Simulation summary

formula & symmetry & system & method & remark & result \\
\hline
Fe$_3$Ni$_2$Pt & P4/mmm, No. 123 & (1 1 0) facet, 3.6 Å slab & DFT-LDA & doubtful & spin polarisation in the vicinity of the Fermi level -62.55 % \\
EuPPd & P6$_3$/mmc, No. 194 & (11-20) facet, 4.1 Å slab & DFT (PBEsol) & - & spin polarisation in the vicinity of the Fermi level 55.58 %; largest local spin magnetic moment μ$_{spin}$ 6.637 μ_B \\
Pd$_6$ScTi & P4/mmm, No. 123 & cobalt-on-palladium substitution (next to 8 Pd and 4 Ti), on 1 of 24 sublattice sites & BEEF-vdW & - & spin polarisation in the vicinity of the Fermi level -22.76 %; largest local spin magnetic moment μ$_{spin}$ 1.634 μ_B \\
CoIr$_2$Sc$_3$ & P-3m1, No. 164 & zirconium-on-scandium substitution (next to 1 Co and 7 Ir), 16.7% Zr substitution & HSE06 hybrid DFT & doubtful: the average over energy may be far from the value at the Fermi level itself, and can even change the other way & spin polarisation in the vicinity of the Fermi level 34.74 % \\
Co3PtNi2 & - & (001) film, about 10 Å thick, with Ru for the outermost Co & rev-vdW-DF2 & - & spin polarisation in the vicinity of the Fermi level -23.43 %; largest local spin magnetic moment μ$_{spin}$ 1.696 μ_B \\
CrRu$_5$Si$_4$ & P4/mmm, No. 123 & - & HSE06 hybrid DFT & not the ground state; doubtful & spin polarisation in the vicinity of the Fermi level 28.29 % \\
Pd$_2$TiZn$_3$ & P4mm, No. 99 & (1 1 0) facet, 4.5 Å slab & r2SCAN meta-GGA & doubtful & spin polarisation in the vicinity of the Fermi level 7.02 % \\
AsMn$_2$Sb & P-6m2, No. 187 & (11-20) facet, 3.7 Å slab & v2-sregTM & doubtful & spin polarisation in the vicinity of the Fermi level 0.88 % \\
Co$_2$NiPd & P3m1, No. 156 & copper-on-palladium substitution (next to 3 Co and 9 Pd), 25% Cu substitution & DFT-LDA & - & spin polarisation in the vicinity of the Fermi level -57.95 %; cell spin magnetic moment 16.51 μ_B; largest local spin magnetic moment μ$_{spin}$ 1.776 μ_B \\
Ce2O2S & P-3m1 & - & r2SCAN+D3(BJ) & doubtful: the average over energy may be far from the value at the Fermi level itself, and can even change the other way & spin polarisation in the vicinity of the Fermi level 98.78 % \\
CoTa$_2$Ti$_2$ & I4/mmm, No. 139 & neutral cobalt-on-tantalum antisite defect, supercell of 25 atoms & r2SCAN meta-GGA & - & spin polarisation in the vicinity of the Fermi level 13.06 %; largest local spin magnetic moment μ$_{spin}$ 1.485 μ_B \\
Tl2VF6 & Fm-3m & neutral Tl-on-V antisite, 36-atom cell & r2SCAN meta-GGA & - & spin polarisation in the vicinity of the Fermi level 99.93 %; cell spin magnetic moment 2 μ_B; largest local spin magnetic moment μ$_{spin}$ 0.584 μ_B \\